clean monoclinic HfO2(-111), ordered monolayer of the amine C6H7N (R-NH2 → RNH2*, R = phenyl), 1-molecule cell, 2.29 molecules/nm² | rev-vdW-DF2 (remark: this kind of calculation missed its lab check; such changes were mostly too negative) | coating-induced work function change Δφ from the vacuum level shift under flat-band conditions -1.23 eV
bare Cu(100) surface, ordered monolayer of the phosphonic acid C12H27O3P (R-PO(OH)2 → RPO3* + H2, R = dodecyl), 2-molecule cell, 4.51 molecules/nm² | optB88-vdW on rev-vdW-DF2 geometries (remark: this kind of calculation missed its lab check; such changes were mostly too negative; noisy by about 0.05 eV) | ΔΦ 0.00 eV
bare W(110) surface, ordered monolayer of the alkyne C20H38 (R-C≡CH → RCC* + ½ H2, R = octadecyl), 1-molecule cell, 4.72 molecules/nm² | rev-vdW-DF2 (remark: this kind of calculation missed its lab check; such changes were mostly too negative) | ΔΦ -1.14 eV
pristine α-Al2O3(0001), ordered monolayer of the carboxylic acid C11H5F17O2 (R-COOH → RCOO* + H*, R = 1H,1H,2H,2H-perfluorodecyl, H* on a surface anion), 2-molecule cell, 3.41 molecules/nm² | r2SCAN+rVV10 on rev-vdW-DF2 geometries (remark: this kind of calculation missed its lab check; such changes were mostly too negative; includes a rearrangement of the surface) | coating-induced work function change Δφ from the vacuum level shift under flat-band conditions 0.66 eV
clean monoclinic WO3(001), ordered monolayer of the carboxylic acid C5H10O2 (R-COOH → RCOO* + H*, R = butyl, H* on a surface anion), 2-molecule cell, 3.69 molecules/nm² | optB88-vdW on rev-vdW-DF2 geometries (remark: this kind of calculation missed its lab check; such changes were mostly too negative; protons moved, so the layer isn't quite the equation's product) | coating-induced work function change Δφ from the vacuum level shift under flat-band conditions -1.91 eV
bare wurtzite ZnO(10-10), ordered monolayer of the thiol C12H26S (R-SH → RS* + H*, R = dodecyl, H* on a surface anion), 1-molecule cell, 2.98 molecules/nm² | BEEF-vdW on rev-vdW-DF2 geometries (remark: this kind of calculation missed its lab check; such changes were mostly too negative) | coating-induced work function change Δφ from the vacuum level shift under flat-band conditions -1.10 eV
bare Ag(111) surface, ordered monolayer of the carboxylic acid C19H38O2 (R-COOH → RCOO* + ½ H2, R = octadecyl), 1-molecule cell, 4.63 molecules/nm² | r2SCAN+rVV10 on rev-vdW-DF2 geometries (remark: this kind of calculation missed its lab check; such changes were mostly too negative) | ΔΦ -0.41 eV
bare Ru(0001) surface, ordered monolayer of the sulfonic acid C4H10O3S (R-SO3H → RSO3* + ½ H2, R = butyl), 1-molecule cell, 3.97 molecules/nm² | r2SCAN+rVV10 on rev-vdW-DF2 geometries (remark: this kind of calculation missed its lab check; such changes were mostly too negative) | ΔΦ -2.93 eV